Computed values

[MACE-MPA-0 (machine-learned potential)] CsAcSSe [R3m]: elastic stiffness constant C44 = 3.15 GPa, Poisson's ratio νH in the Hill approximation = 0.358, longitudinal acoustic velocity (polycrystalline average) = 2.618 km/s, speed of sound (shear waves, polycrystal) = 1.232 km/s, Debye temperature from elastic constants = 123.2 K
[PET-OMat-S (machine-learned potential)] NbWMo₃ [I4mm]: elastic stiffness constant C44 = 84.66 GPa, Poisson's ratio νH in the Hill approximation = 0.316, longitudinal acoustic velocity (polycrystalline average) = 5.727 km/s, speed of sound (shear waves, polycrystal) = 2.971 km/s, Debye temperature from elastic constants = 390.2 K
[PET-OMat-S+D3(BJ) (machine-learned potential)] NaAgGa₂Te₄ [I4̄2m]: elastic stiffness constant C44 = 3.61 GPa, Γ-point frequency of the computational cell's topmost phonon branch = 227.2 cm^-1, Poisson's ratio νH in the Hill approximation = 0.412, longitudinal acoustic velocity (polycrystalline average) = 2.962 km/s, speed of sound (shear waves, polycrystal) = 1.145 km/s, Debye temperature from elastic constants = 122.0 K
[PET-OMAD-S (machine-learned potential)] HfZrBiSb [P-3m1]: elastic stiffness constant C44 = 85.25 GPa, Poisson's ratio νH in the Hill approximation = 0.331, longitudinal acoustic velocity (polycrystalline average) = 3.824 km/s, speed of sound (shear waves, polycrystal) = 1.922 km/s, Debye temperature from elastic constants = 220.2 K
[PET-MAD-S 1.6 (machine-learned potential)] LiCuAl₂Se₄ [I4̄2m]: elastic stiffness constant C44 = 30.81 GPa, Poisson's ratio νH in the Hill approximation = 0.299, longitudinal acoustic velocity (polycrystalline average) = 4.555 km/s, speed of sound (shear waves, polycrystal) = 2.439 km/s, Debye temperature from elastic constants = 288.7 K
[PET-OMat-S (machine-learned potential)] ZrAuIn [P6̄2m]: elastic stiffness constant C44 = 64.45 GPa, Poisson's ratio νH in the Hill approximation = 0.325, longitudinal acoustic velocity (polycrystalline average) = 3.999 km/s, speed of sound (shear waves, polycrystal) = 2.038 km/s, Debye temperature from elastic constants = 246.5 K
[EAM (force field)] Ta₃Pd₂ [I4/mmm]: elastic stiffness constant C44 = 82.58 GPa, Poisson's ratio νH in the Hill approximation = 0.366
[PET-OMat-S (machine-learned potential)] Mg₃La₃AuIn₂ [P6̄2m]: elastic stiffness constant C44 = 32.79 GPa, Poisson's ratio νH in the Hill approximation = 0.315, longitudinal acoustic velocity (polycrystalline average) = 3.514 km/s, speed of sound (shear waves, polycrystal) = 1.828 km/s, Debye temperature from elastic constants = 201.2 K
[PET-MAD-S 1.6 (machine-learned potential)] BaMo₃Te₃ [P6₃/m]: elastic stiffness constant C44 = 30.76 GPa, Poisson's ratio νH in the Hill approximation = 0.263, longitudinal acoustic velocity (polycrystalline average) = 3.259 km/s, speed of sound (shear waves, polycrystal) = 1.849 km/s, Debye temperature from elastic constants = 205.0 K
[PET-OMAD-S (machine-learned potential)] MgNiO3 [R-3]: elastic stiffness constant C44 = 92.99 GPa, Poisson's ratio νH in the Hill approximation = 0.280, longitudinal acoustic velocity (polycrystalline average) = 7.917 km/s, speed of sound (shear waves, polycrystal) = 4.379 km/s, Debye temperature from elastic constants = 690.1 K
[SevenNet-l3i5 (machine-learned potential)] Ba₃Sc₄O₉ [R3̄m]: elastic stiffness constant C44 = 38.35 GPa, Poisson's ratio νH in the Hill approximation = 0.283
[MACE-MPA-0 (machine-learned potential)] RuZn₄ [I4/m]: elastic stiffness constant C44 = 72.12 GPa, Poisson's ratio νH in the Hill approximation = 0.350, longitudinal acoustic velocity (polycrystalline average) = 4.014 km/s, speed of sound (shear waves, polycrystal) = 1.927 km/s, Debye temperature from elastic constants = 267.1 K
[SG4] Cs₂RbTcO₄ [I4̄2m]: elastic stiffness constant C44 = 10.80 GPa, Γ-point frequency of the computational cell's topmost phonon branch = 781.4 cm^-1, Poisson's ratio νH in the Hill approximation = 0.340, longitudinal acoustic velocity (polycrystalline average) = 2.823 km/s, speed of sound (shear waves, polycrystal) = 1.391 km/s, Debye temperature from elastic constants = 162.2 K
[PET-OMAD-S (machine-learned potential)] BaMgPb [P4/nmm]: elastic stiffness constant C44 = 11.17 GPa, Poisson's ratio νH in the Hill approximation = 0.246, longitudinal acoustic velocity (polycrystalline average) = 2.767 km/s, speed of sound (shear waves, polycrystal) = 1.606 km/s, Debye temperature from elastic constants = 165.2 K
[PET-OMAD-S (machine-learned potential)] CaZrP [P4/nmm]: elastic stiffness constant C44 = 48.56 GPa, Poisson's ratio νH in the Hill approximation = 0.260, longitudinal acoustic velocity (polycrystalline average) = 5.282 km/s, speed of sound (shear waves, polycrystal) = 3.007 km/s, Debye temperature from elastic constants = 359.3 K
[MACE-MPA-0 (machine-learned potential)] BaLaPSe [R3m]: elastic stiffness constant C44 = 36.39 GPa, Poisson's ratio νH in the Hill approximation = 0.257, longitudinal acoustic velocity (polycrystalline average) = 4.364 km/s, speed of sound (shear waves, polycrystal) = 2.497 km/s, Debye temperature from elastic constants = 259.4 K
[MACE-MPA-0 (machine-learned potential)] Ba₃Sr₃SnGeO₂ [R3̄m]: elastic stiffness constant C44 = 29.33 GPa, Γ-point frequency of the computational cell's topmost phonon branch = 290.3 cm^-1, Poisson's ratio νH in the Hill approximation = 0.226, longitudinal acoustic velocity (polycrystalline average) = 4.106 km/s, speed of sound (shear waves, polycrystal) = 2.442 km/s, Debye temperature from elastic constants = 260.4 K
[DFT-PBEsol] BaLaO2I [I4mm]: elastic stiffness constant C44 = 9.56 GPa, Poisson's ratio νH in the Hill approximation = 0.286, longitudinal acoustic velocity (polycrystalline average) = 3.315 km/s, speed of sound (shear waves, polycrystal) = 1.816 km/s, Debye temperature from elastic constants = 206.4 K
[PET-OMAD-S (machine-learned potential)] Nb₂GaN [P6₃/mmc]: elastic stiffness constant C44 = 133.3 GPa, Poisson's ratio νH in the Hill approximation = 0.309, longitudinal acoustic velocity (polycrystalline average) = 5.942 km/s, speed of sound (shear waves, polycrystal) = 3.124 km/s, Debye temperature from elastic constants = 433.8 K
[DFT-PBEsol] CaLaZnIn [F4̄3m]: elastic stiffness constant C44 = 37.03 GPa, Poisson's ratio νH in the Hill approximation = 0.254, longitudinal acoustic velocity (polycrystalline average) = 3.882 km/s, speed of sound (shear waves, polycrystal) = 2.229 km/s, Debye temperature from elastic constants = 246.3 K
[PET-OMat-S (machine-learned potential)] CaRu₂C₂ [I4/mmm]: elastic stiffness constant C44 = 18.10 GPa, Poisson's ratio νH in the Hill approximation = 0.289
[SevenNet-l3i5 (machine-learned potential)] RbCuF3 [I4/mcm]: elastic stiffness constant C44 = 24.54 GPa, Poisson's ratio νH in the Hill approximation = 0.259, longitudinal acoustic velocity (polycrystalline average) = 3.436 km/s, speed of sound (shear waves, polycrystal) = 1.959 km/s, Debye temperature from elastic constants = 262.4 K
[SevenNet-0 (machine-learned potential)] Ga5As4Sb [I-4m2]: elastic stiffness constant C44 = 25.73 GPa, Poisson's ratio νH in the Hill approximation = 0.314, calculated Vickers hardness (empirical relation) = 3.368 GPa, longitudinal acoustic velocity (polycrystalline average) = 3.999 km/s, speed of sound (shear waves, polycrystal) = 2.084 km/s, Debye temperature from elastic constants = 237.7 K
[MACE-MPA-0 (machine-learned potential)] ZrTa3Al2C2 [P3m1]: elastic stiffness constant C44 = 111.4 GPa, Poisson's ratio νH in the Hill approximation = 0.255, longitudinal acoustic velocity (polycrystalline average) = 5.673 km/s, speed of sound (shear waves, polycrystal) = 3.254 km/s, Debye temperature from elastic constants = 436.6 K